DFT results

Q: What does r²SCAN give for K4Nb8O34P4Si (P-4m2)?
A: The mh* (ab plane) is 5.7 m₀.

Task: estimate the r²SCAN result for zircon-type AsLuO4.
Answer: mh* (ab plane) 2.9 m₀ and hole effective mass along c 4.5 m₀